r2SCAN meta-GGA run on diffusion of the interstitial F along the Σ3 (111)[1-10] symmetric tilt grain boundary in CsCl-type RhAl (remark: not checked against measurements) finished: defect segregation energy with respect to bulk RhAl (negative = bound) = -1.99 eV